First-principles data

When Ta2Se [C2/m] is calculated with PBEsol, the first-shell ⟨d⟩ at the Ta site is 2.865 angstrom.

When TiTa2NiSi4 [Pm] is calculated with PBEsol, the first-shell ⟨d⟩ at the Ta site is 2.862 angstrom.

We ran r2SCAN on Ta3MnO8 [Cm] (remark: not the ground state) and found that its first-shell ⟨d⟩ at the Ta site is 1.994 angstrom.